PBE0-D3(BJ)/SMD//B3LYP-D4 with no outer waters and a literature proton hydration energy run on formation of the [NbOF2(OH)2(H2O)]⁻ anion by H⁺ release from aqueous [NbOF2(OH)(H2O)2] (remark: the same calculation in ωB97M-V/SMD missed its lab check; the method's mean absolute error on like measurements is 4.1 log units) finished: pKa value at 25 °C = 5.2
TASK run on nickel monosilicide (NiSi) (Pmmn, orthorhombic), a < b setting (remark: not checked against measurements) finished: areal ballistic conductance for transport normal to the (111) plane = 0.525 ×10¹⁵ S/m², orientation-averaged ballistic conductance per unit area = 0.537 ×10¹⁵ S/m²
HSE06 band edges on the r2SCAN+rVV10 line-up run on polar Pca2_1 Hf0.5Zr0.5O2(111) slab between the (0001) faces of two ruthenium electrodes shorted together, 6 cation planes thick, ordered alloy, hcp Ru strained to fit the film, abrupt single-domain model, polarization counted from cubic fluorite, with La in place of all the outermost cations and 1/2 O removed for each outermost cation at its top interface, polarized away from the top interface (remark: this method missed its lab check) finished: n-type Schottky barrier with polarisation pointing away from the interface = 2.87 eV, n-type SBH (polarization into the interface) = 2.40 eV, Φp (P pointing away from the interface) = 2.84 eV, hole Schottky barrier height with polarization pointing toward the interface = 3.32 eV
r2SCAN+rVV10 run on bare (110)-oriented molybdenum surface, O atom (bonded to N, and to 2 Mo of the surface) of intact adsorbed NO, at a coverage of 0.89/nm² finished: O-N bond distance = 1.45 Å, distance from O to the nearest surface Mo atom = 2.05 Å, max. O-Mo bond length (adsorbate-substrate) = 2.24 Å, z coordinate relative to the highest non-hydrogen atom of the slab without adsorbate = 1.6 Å
r2SCAN+rVV10 on rev-vdW-DF2 geometries run on one Ni atom on free-standing pristine monolayer 1H-TaS2 (remark: this method missed its lab check; noisy, as this method makes the sheet falsely magnetic) finished: Eb at the lowest-energy site, relative to the free atom (positive = bound) = 4.00 eV, saddle-point energy for passing through, measured from the free-atom limit = -1.16 eV
transition-state theory on ωB97M-V//r2SCAN+rVV10 run on amorphous Al2O3 with 7.2 OH per nm², H2 adsorbed on a full inhibitor layer of benzotriazole (bound by benzotriazole + OH* → C6H4N3* + H2O; 3.6 per nm²), 1.11 nm² cell, gas at 10 Pa (remark: r2SCAN+rVV10 missed its lab check on layers' densities and losses; includes a surface proton's move; one patch of a glass that a learned potential made; the slab has a lower form) finished: log10 of the equilibrium fractional coverage by the intact molecule at 250 °C, ignoring reactions = -7.8
r2SCAN meta-GGA run on amorphous InGaZnO4, Ga atom (neighbours O at 1.90, 1.90, 1.91 and 1.96 Å; H at 1.90 Å; nearest metal Ga at 3.10 Å; 1.9 Å from the defect) at an O vacancy holding one H (charge +1; as H on metal; the missing O was bonded to 1 In and 2 Ga; nearest metals Ga at 1.9 Å, Ga at 2.1 Å, In at 2.3 Å, Zn at 2.8 Å and Zn at 3.1 Å) (remark: such values missed their lab check; a learned potential made the glass; includes a lasting rearrangement of the glass) finished: ⁷¹Ga quadrupolar coupling constant C_Q = 11.9 MHz, EFG tensor asymmetry = 0.59
ωB97M-V/SMD//B3LYP-D4 with no outer waters run on aqueous conversion of [Co(C3H5NO2S)(H2O)3] (octahedral, quartet, ligand bound by 1 amine N, 1 carboxyl O and 1 thiol S) to [Co(C3H5NO2S)(H2O)2] (trigonal bipyramidal, quartet, ligand bound by 1 amine N, 1 carboxyl O and 1 thiol S), balanced by liquid water; ligand, in any protonation state: L-cysteinate (remark: not checked against measurements) finished: standard Gibbs energy change (ΔG°, 25 °C) = 4.7 kJ/mol
r2SCAN with semicore states run on amorphous indium gallium zinc oxide with an atomic ratio of In:Ga:Zn = 1:3:2, Ga atom (bonded to 5 O at 1.81 to 2.04 Å), defect-free, melt-quenched sample 7 (remark: such values missed their lab check; a learned potential made the glass) finished: ⁷¹Ga quadrupolar coupling constant C_Q = -16.3 MHz
HSE06 + transition-state theory with a kT/h prefactor run on ordinary oxygen site in the vicinity of the interface of amorphous HfO2 on amorphous InGaZn4O7, 1.8 Å into the amorphous HfO2 from interface 2, total charge +1, reaction: O-H → H on another O, sought towards the channel's middle (remark: one path at one site in one model; not checked against measurements) finished: order of magnitude, log10(k/s⁻¹), of the forward rate with zero-point vibrational energy correction at 125 °C = 4.6, order of magnitude, log10(k/s⁻¹), of the forward rate with zero-point vibrational energy correction at 400 °C = 8.2
r2SCAN meta-GGA run on rhodium aluminide (RhAl) (Pm-3m, cubic), hydrogen at an interstitial site (remark: not checked against measurements) finished: formation energy relative to the most stable H site in the extreme Rh-rich limit, where a native defect has zero formation energy = 0.85 eV, formation energy relative to the most stable H site in the extreme Al-rich limit, where a native defect has zero formation energy = 0.76 eV, formation energy above that of the most favorable H site, for chemical potentials at the middle of their allowed range = 0.03 eV
HSE06-D3(BJ)//r2SCAN+rVV10 run on a-Si3N4 slab terminated by NH2 (4.3 nm⁻²) and NH (4.3 nm⁻²), tricarbonyl(cycloheptatriene)molybdenum adsorbed, surface cell area 1.16 nm² (remark: not checked against measurements; one patch of a glass that a learned potential made; the slab has a lower form) finished: non-dissociative adsorption energy (negative if bound) = -1.03 eV
r2SCAN meta-GGA run on (112)[1-10] STGB in rutile TiO2 (remark: not checked against measurements; may depend on the cell's size; the cut leaves faces that lie above the crystal's plain ones) finished: interfacial work of separation = 2.42 J m⁻²
optB88-vdW//rev-vdW-DF2 run on C6H6 adsorbed on Cu(111) (remark: the same calculation in rev-vdW-DF2 missed its lab check on binding energies) finished: ΔG of adsorption at 200 °C and a pressure of 10 Pa, harmonic adsorbate model = 0.41 eV, ΔG of adsorption at 300 °C and a pressure of 10 Pa, harmonic adsorbate model = 0.63 eV, ΔG of adsorption at 400 °C and a pressure of 10 Pa, harmonic adsorbate model = 0.84 eV
optB86b-vdW run on stack of MoS2, MoS2 and WS2 (bottom to top) in AbA BcB AbA stacking, stacking sequence read from the bottom up, capital letters denote anions, lattice-matched by strain (remark: not checked against measurements) finished: interlayer distance between the facing atomic planes of layers 1 and 2 from the bottom = 3.036 Å, interlayer distance between the facing atomic planes of layers 2 and 3 from the bottom = 3.051 Å
ωB97X-D3(BJ) run on gas-phase silylation Ir(acac)(cod) + Si2H6 → Ir(SiH3)(cod) + SiH3OC(CH3)(CHC(CH3)(O)), acac: acetylacetonate, cod: 1,5-cyclooctadiene finished: length of the newly formed Ir–Si bond in the first product = 2.38 Å, Mayer bond order of the new Ir-Si bond in the first product = 0.93, q_Hirshfeld(Ir) in product 1 = 0.15 e
scalar-relativistic LDA run on isolated neutral Sc–Kr diatomic system, lowest-energy electronic solution found, vs. two non-interacting atoms (remark: not checked against measurements) finished: interaction energy at a separation of 3.25 Å = -0.044 eV, interaction energy at a separation of 3.5 Å = -0.059 eV
r2SCAN meta-GGA run on amorphous indium gallium zinc oxide with an atomic ratio of In:Ga:Zn = 3:1:2, O atom (bonded to 1 In and 3 Zn; 3.48 Å from the defect) at an O vacancy (charge 0; the missing O was bonded to 3 In; nearest metals In at 1.3 Å, In at 1.9 Å, In at 2.6 Å, In at 3.6 Å and Zn at 3.8 Å) (remark: not checked against measurements; a learned potential made the glass; with the core hole its sign may differ) finished: initial-state O 1s binding energy relative to the average for oxygen in the defect-free film = 0.31 eV, O 1s binding energy shift in the initial-state approximation, relative to the same atom without the defect = -0.04 eV
ωB97M-V//ωB97X-D3(BJ) run on the gas-phase oxidative addition Rh(C2H4)Cp + NH3 → RhH(C2H4)(NH2)Cp (remark: this method missed its lab check on activation energies) finished: enthalpic barrier at 298 K from infinitely separated reactants along the singlet reaction path = 31.6 kJ/mol
r2SCAN meta-GGA run on gallium(III) nitride (GaN), silver dopant on a gallium site, most stable geometry for each charge state (remark: not checked against measurements) finished: defect relaxation volume for q = 0 = 7.2 Å³, formation energy sensitivity to equibiaxial tensile strain in the (001) plane for the defect with charge 0, ∂E_form/∂ε = -81 meV/%, rate of change of the formation energy with uniaxial-stress tensile strain along [100], q = 0, lowest value over orientations = -28 meV/%, strain derivative of the defect formation energy for uniaxial stress along [100] (tensile strain positive), charge state 0, maximum over defect orientations = -26 meV/%
rev-vdW-DF2 run on α-cristobalite SiO2(101) with 4.9 single silanols per nm², band of the bend of CH bonded to two C and Hf (mixed with the C-C stretch of CH bonded to two C and Hf; the highest in wavenumber of 6 such; 2 modes per cell) at the reacting site after the step O-Hf(C5H5)(NMe2)2* → O-HfH(C5H5)(NMe2)* + MeN=CH2 (earlier: HfCp(NMe2)3 binds at O-H and loses NMe2 as HNMe2), 1.6 nm² cell (remark: such values missed their lab check in r2SCAN+rVV10; the product may have lower forms) finished: intensity-weighted ⟨ν̃_harm⟩ = 1423 1/cm
r2SCAN+rVV10 run on tetragonal (P42/nmc) ZrO2 with Ta on 3.12% of the cation sites and N on 1.56% of the anion sites, stress-free, one quasi-random Zr31TaO63N cell finished: effective coordination number of tantalum = 4.5, mean bond length around Ta = 1.959 Å, effective coordination number of zirconium = 6.7, mean bond length around Zr = 2.155 Å, effective coordination number of oxygen = 3.3, mean bond length around O = 2.150 Å
DFT (PBEsol) run on ScNi (Pm-3m) (remark: not checked against measurements) finished: areal ballistic conductance for transport normal to the (001) plane = 0.942 ×10¹⁵ S/m², areal ballistic conductance for transport normal to the (110) plane = 1.06 ×10¹⁵ S/m², areal ballistic conductance for transport normal to the (111) plane = 1.11 ×10¹⁵ S/m², orientation-averaged ballistic conductance per unit area = 1.05 ×10¹⁵ S/m²
HSE06 on r2SCAN geometries run on amorphous indium gallium zinc oxide with an atomic ratio of In:Ga:Zn = 5:1:6, O atom (bonded to 2 In and 2 Zn; 2.90 Å from the defect) at an O vacancy holding two H (charge 0; as two H on metals; the missing O was bonded to 2 In and 1 Ga; nearest metals Ga at 1.8 Å, In at 2.1 Å, Zn at 3.0 Å, In at 3.2 Å and Zn at 3.4 Å) (remark: such values missed their lab check; a learned potential made the glass; includes a lasting rearrangement of the glass) finished: oxygen-17 quadrupolar coupling C_Q = 2.34 MHz